First-principles data

P4132 Nb3Al2C(100) on Ia-3 In2O3(100); r2SCAN+rVV10; minimum interfacial distance: 1.79 Å
Fm-3m Au(100) on Fm-3m LiF(100); r2SCAN+rVV10; minimum interfacial distance: 2.86 Å; interface dipole: 1.08 eV
rhombohedral KErS$_2$(10$\bar{1}$4)/trigonal SiO$_2$(10$\bar{1}$0); r2SCAN+rVV10; minimum interfacial distance: 2.04 Å
I4/mmm TiH2(101) on P63mc AlN(11-20); r2SCAN+rVV10; minimum interfacial distance: 1.70 Å; interface dipole: 0.376 eV
cubic NiAl(110)/orthorhombic SrHfO$_3$(010), coincidence cell 3; r2SCAN+rVV10; minimum interfacial distance: 1.91 Å; interface dipole: 3.90 eV
orthorhombic Cu$_3$Ge(100)/tetragonal ZnF$_2$(100); r2SCAN+rVV10; minimum interfacial distance: 2.06 Å; interface dipole: -1.00 eV
fcc Ni(111)/hexagonal GaN(0001)A; r2SCAN+rVV10; minimum interfacial distance: 1.75 Å; interface dipole: -0.809 eV
Fd-3m LaRu2(100) on Fm-3m LiBr(100); r2SCAN+rVV10; minimum interfacial distance: 2.89 Å; interface dipole: 0.504 eV
P-6m2 WC(10-10) on P42/mnm TiO2(100); r2SCAN+rVV10; minimum interfacial distance: 2.15 Å; interface dipole: -0.557 eV
delafossite PtCoO$_2$(01$\bar{1}$2)/monoclinic HfO$_2$(11$\bar{1}$); r2SCAN+rVV10; minimum interfacial distance: 1.87 Å; interface dipole: 0.170 eV
Au(111) (Fm-3m)/Tl2PtCl6(111) (Fm-3m); r2SCAN+rVV10; minimum interfacial distance: 2.71 Å; interface dipole: -0.101 eV
orthorhombic FeAl$_3$Si$_2$(001)/orthorhombic SrHfO$_3$(010); r2SCAN+rVV10; minimum interfacial distance: 1.83 Å; interface dipole: 1.12 eV
α-Ti$_3$AlC$_2$(0001)/rock-salt MgO(100); r2SCAN+rVV10; minimum interfacial distance: 2.10 Å; interface dipole: 3.04 eV
bcc Mo(110)/tetragonal TaO$_2$(100); r2SCAN+rVV10; minimum interfacial distance: 2.11 Å; work function of the film minus that of the substrate: 0.363 eV
fcc Au(100)/orthorhombic Ag$_2$GeS$_3$(110); r2SCAN+rVV10; minimum interfacial distance: 2.41 Å; interface dipole: -0.311 eV
P63/mmc Mg(0001) on Fm-3m CaS(100); r2SCAN+rVV10; minimum interfacial distance: 2.62 Å; interface dipole: 1.12 eV